Compound; Symmetry; System; Theory; Interstitial hydrogen's donor level below the conduction-band bottom [eV]; Defect's acceptor level, above the valence-band top [eV]; Defect's deepest level, from the nearer band edge [eV]
spinel cadmium thioaluminate; -; hydrogen at an interstitial site; r²SCAN+rVV10, against HSE06's band edges; 1.13; 2.40; 1.13
K3Br2Cl; I4/mmm; interstitial H; r²SCAN, against HSE06's band edges; 2.24; 3.72; 2.24